Computed values

r2SCAN+U run on MgMn2Fe2(PO4)4 in Pm finished: magnetic moment per atom = 0.00 Bohr magnetons per atom
r2SCAN meta-GGA run on RuPt2 in Immm finished: magnetic moment per atom = 0.48 Bohr magnetons per atom
r2SCAN meta-GGA run on Co5PdPt6 in Cmmm finished: magnetic moment per atom = 1.09 Bohr magnetons per atom
r2SCAN meta-GGA run on Fe6CoAl in Cmmm finished: magnetic moment per atom = 2.20 Bohr magnetons per atom
r2SCAN meta-GGA run on SrCoP in P213 finished: magnetic moment per atom = 0.00 Bohr magnetons per atom
r2SCAN+U run on Ac2NiOsO8 in P-1 finished: magnetic moment per atom = 0.00 Bohr magnetons per atom
r2SCAN+U run on Ac2ZnMnO6 in C2/m finished: magnetic moment per atom = 0.00 Bohr magnetons per atom
r2SCAN+U run on K3NiF6 in I4/m finished: magnetic moment per atom = 0.00 Bohr magnetons per atom
r2SCAN meta-GGA run on Pt3InO6 in Cmmm finished: magnetic moment per atom = 0.00 Bohr magnetons per atom
r2SCAN meta-GGA run on YScIn in I4mm finished: magnetic moment per atom = 0.00 Bohr magnetons per atom
r2SCAN meta-GGA run on Ba3SnRuO7 in I4mm finished: magnetic moment per atom = 0.17 Bohr magnetons per atom
r2SCAN+U+rVV10 run on Fr6Co2O5 in Cm finished: magnetic moment per atom = 0.00 Bohr magnetons per atom
r2SCAN meta-GGA run on HfFeCo in Imma finished: magnetic moment per atom = 0.97 Bohr magnetons per atom
r2SCAN+rVV10 run on Ba8IrO2 in C2/m finished: magnetic moment per atom = 0.06 Bohr magnetons per atom
r2SCAN+rVV10 run on C6H6N4NiS2 in P212121 finished: magnetic moment per atom = 0.11 Bohr magnetons per atom
r2SCAN meta-GGA run on FeRhPt4 in P-1 finished: magnetic moment per atom = 1.05 Bohr magnetons per atom